DFT results

formula & space group & case & functional & bulk elastic modulus [GPa] & expt. \\
\hline
CoPtFe2 & Pmmm & - & EAM (force field) & 170 & - \\
TiWCo6 & P-6m2 & - & PET-OMat-S (machine-learned potential) & 219 & - \\
RhTe & P63mc & - & PET-OMAD-S (machine-learned potential) & 75 & - \\
Ga5P2As2Sb & Imm2 & - & SevenNet-l3i5+D3(BJ) (machine-learned potential) & 67 & - \\
InBP2 & P3m1 & - & PET-OMat-S (machine-learned potential) & 80 & - \\
PtCdS2 & P4/mmm & - & PBE & 101 & - \\
Sn2GeSi & P-4m2 & - & MACE-MPA-0 (machine-learned potential) & 62 & - \\
SnSi5C6 & P31m & - & GFN1-xTB (tight binding) & 193 & - \\
LaB6 (lanthanum hexaboride) & Pm-3m & - & r2SCAN & 181 & bulk modulus = 173 GPa (CaB6 type) \\
Sr2BN2Cl & R-3m & - & PET-OMAD-S (machine-learned potential) & 49 & - \\
Cs2AgYCl6 & Fm-3m & - & AM05 & 25 & - \\
In2PAs & I-42d & - & PBE & 54 & - \\
CuAu-ordered InGaSb2 & - & - & AM05 & 44 & - \\
GaHfN2F & P-6m2 & - & PET-MAD-S 1.6 (machine-learned potential) & 187 & - \\
BaHfS3 (barium hafnium sulfide) & P4mm & - & PET-OMAD-S+D3(BJ) (machine-learned potential) & 84 & - \\
Ni (nickel) & Fm-3m & - & optB86b-vdW & 211 & bulk modulus = 177.3 GPa (soft) \\
In2PSb & P-4m2 & - & MACE-MPA-0+D3(BJ) (machine-learned potential) & 54 & - \\
zinc-blende gallium antimonide & - & lattice parameters set to GaBi values & PBE & 26 & unstrained GaSb (zincblende, F-43m): bulk modulus = 56.3 GPa \\
B2 LiHg & - & - & PET-MAD-S 1.6 (machine-learned potential) & 36 & - \\
fcc titanium & - & - & GFN1-xTB (tight binding) & 155 & Ti (P63/mmc): bulk modulus = 107.7 GPa (293 K) \\
Al3PAsSb & P3m1 & - & PBE+D3 & 65 & - \\
Sc2GaAlO6 & P-6m2 & - & SevenNet-0 (machine-learned potential) & 182 & - \\
L12 yttrium trialuminide & - & - & PET-MAD-S 1.6 (machine-learned potential) & 69 & - \\
AuAg3Sn4 & P2/m & - & PET-OMAD-S (machine-learned potential) & 70 & - \\